Y8Sb3PTe4 (space group R-3m)
functional: r2SCAN meta-GGA
density of states within about 0.4 eV of the Fermi level: 0.388 states/eV per atom